DFT results

fourth intermediate in the aqueous cleavage of the Si-N bond of Si(NH2)2F-NHSiH3 (a cluster model of silicon nitride) by HCl, 3 further explicit waters, etchant at 1 mol/L, its parts already together, associative path; at this point: adduct by B3LYP-D4/C-PCM => Si-N distance (bond to the leaving group) 1.967 Å
the gas-phase reaction Al(CH3CH(CH3)O)(CH3)2 + cyclo[NHSiH2NHSiH2] → Al(NHSiH2NHSiH2CH3)(CH3CH(CH3)O)(CH3), second reactant: a molecular model of a silazane ring of two Si; surface modeled: silicon nitride by ωB97X-D3(BJ) (remark: a structure keeps a stray imaginary mode) => Si-N distance (reacting bond in the second reactant) 1.73 Å, Si-N Mayer bond order (reacting bond in the second reactant) 1.05, Hirshfeld charge on the Si at the reaction site in the second reactant 0.42 e
second transition state of HF-aided water attack on the silicon nitride model cluster SiF3-N(SiH3)2 in aqueous solution (Si–N cleavage pathway), 3 further explicit waters, etchant at 1 mol/L, associative path; at this point: H transfer by B3LYP-D4/C-PCM => Si-N distance (bond to the leaving group) 1.810 Å, magnitude of the imaginary frequency 824 cm-1
transition state of the gas-phase ligand exchange SiH(N(CH3)2)3 + AlH3 → SiH2(N(CH3)2)2 + AlH2(N(CH3)2), singlet pathway by ωB97X-D3(BJ) => Si-N distance (breaking bond) 1.88 Å, Si-N Mayer bond order (breaking bond) 0.74, Al-H distance (breaking bond) 1.76 Å, Al-H Mayer bond order (breaking bond) 0.44, Si-H distance (forming bond) 1.70 Å, Si-H Mayer bond order (forming bond) 0.40
the third intermediate in the aqueous cleavage of the Si-N bond of Si(NHSiH3)2F-NHSiH3 (a cluster model of silicon nitride) by water (helped by NH4⁺), 3 further explicit waters, etchant at 1 mol/L, associative path; at this point: adduct by B3LYP-D4/C-PCM => Si-N distance (bond to the leaving group) 1.714 Å, Si-O distance (new bond) 1.863 Å, angle between the new bond and the bond to the leaving group 90 degrees
the second transition state in the aqueous cleavage of the Si-N bond of SiF3-N(SiH3)2 (a cluster model of silicon nitride) by water (helped by ethylenediamine), 3 further explicit waters, etchant at 1 mol/L, associative path; at this point: 2 H transfers by B3LYP-D4/C-PCM => Si-N distance (bond to the leaving group) 1.734 Å, magnitude of the imaginary frequency 782 cm-1
third saddle point on the path by which the H2F3⁻ anion cleaves the Si–N bond of the silicon nitride model compound SiF3-N(SiH3)2 in water, 3 further explicit waters, etchant at 1 mol/L, associative path; at this point: 3 H transfers by B3LYP-D4/C-PCM => Si-N distance (bond to the leaving group) 1.906 Å, magnitude of the imaginary frequency 274 cm-1
the transition state of the gas-phase reaction Si(CH3)3(N(CH3)2) + Si(NH2)4 → Si(CH3)3(NH2) + Si(NH2)3(N(CH3)2), singlet path, step 2 of 2; second reactant: a molecular model of an amino group; surface modeled: silicon nitride by ωB97X-D3(BJ) => Si-N distance (shorter bond that the reaction breaks) 1.97 Å, Si-N Mayer bond order (shorter bond that the reaction breaks) 0.72, Si-N distance (longer bond that the reaction breaks) 2.01 Å, Si-N Mayer bond order (longer bond that the reaction breaks) 0.63, Si-N distance (shorter bond that the reaction forms) 1.90 Å, Si-N Mayer bond order (shorter bond that the reaction forms) 0.70
protonolysis reaction SiH(CH3)3(g) + N2H4(g) → SiH(CH3)2(NHNH2)(g) + CH4(g) by ωB97X-D3(BJ) => Si-N distance (new bond in the first product) 1.73 Å, Si-N Mayer bond order (new bond in the first product) 1.11, Hirshfeld charge on the Si in the first product 0.39 e, H-C distance (new bond in the second product) 1.10 Å, H-C Mayer bond order (new bond in the second product) 1.00
the second transition state in the aqueous cleavage of the Si-N bond of Si(NHSiH3)3-NH2 (a cluster model of silicon nitride) by F⁻, 3 further explicit waters, etchant at 1 mol/L, associative path; at this point: H transfer by B3LYP-D4/C-PCM => Si-N distance (bond to the leaving group) 1.878 Å, magnitude of the imaginary frequency 886 cm-1
the eighth transition state in the aqueous cleavage of the Si-N bond of Si(OSiH3)(NH2)2-NHSiH3 (a cluster model of silicon oxynitride) by water (helped by H3PO4), 3 further explicit waters, etchant at 1 mol/L, associative path; at this point: Si-N breaks by B3LYP-D4/C-PCM => Si-N distance (bond to the leaving group) 2.491 Å, magnitude of the imaginary frequency 168 cm-1
fifth intermediate in the aqueous cleavage of the Si-N bond of SiF3-NHSiH3 (a cluster model of silicon nitride) by NH2O⁻, 3 further explicit waters, etchant at 1 mol/L, associative path; at this point: adduct by B3LYP-D4/C-PCM => Si-N distance (bond to the leaving group) 2.003 Å
fourth transition state in the aqueous cleavage of the Si-N bond of Si(NH2)(OH)2-NH2 (a cluster model of silicon nitride) by F⁻, 3 further explicit waters, etchant at 1 mol/L, associative path; at this point: Si-N breaks by B3LYP-D4/C-PCM => Si-N distance (bond to the leaving group) 2.482 Å, magnitude of the imaginary frequency 128 cm-1
the gas-phase reaction Si(CH3)3(N(CH3)2) + Si(O)(OSiH3)2 → Si(CH3)3(OSi(OSiH3)2(N(CH3)2)), second reactant: a molecular model of a silanone, which is an Si=O; surface modeled: silica by ωB97X-D3(BJ) => Si-N distance (reacting bond in the first reactant) 1.74 Å, Si-N Mayer bond order (reacting bond in the first reactant) 1.07, Hirshfeld charge on the Si in the first reactant 0.41 e
the transition state of the gas-phase reaction C6H5NH2 + SiCl(OSiH3)3 → HCl + Si(OSiH3)3(NHC6H5), singlet path, step 2 of 2; second reactant: a molecular model of a chloride; surface modeled: silica by ωB97X-D3(BJ) => Si-N distance (bond that the reaction forms) 1.78 Å, Si-N Mayer bond order (bond that the reaction forms) 0.97
fifth intermediate in the aqueous cleavage of the Si-N bond of Si(NH2)3-NHSiH3 (a cluster model of silicon nitride) by water (helped by H2SO4), 3 further explicit waters, etchant at 1 mol/L, its parts already together, associative path; at this point: adduct by B3LYP-D4/C-PCM => Si-N distance (bond to the leaving group) 1.780 Å